DFT results

BaAg₂SiSe₂Te₂ (C2), Bi substitutional on Se, 1 in 8 | DFT-HSE06 (remark: doubtful: it includes the strain energy of another functional's geometry) | substitutional energy: 2.27 eV